{"compound": "Al in place of Ti at the coincidence-lattice heterointerface of C54 TiSi2(001) and body-centred cubic Ta(110)", "system": "1 solute atom per 1.18 nm², 6:15 surface cell match, 10.7° rotation, Ta strained by 1.6% and 0.2%, a < b < c setting", "method": "PBEsol", "remark": "not checked against measurements; an idealized interface, with no sites tried inside the Ta", "segregation energy from a substitutional site in bulk TiSi2 (negative if bound) (most stable site) [eV]": -1.95}